compound; space group; theory; calculated E_g (direct) [eV]; bandgap calculated with spin–orbit coupling (SOC) [eV]
BaCaTiO4; P21/m; HSE06 hybrid DFT; 5.74; 5.69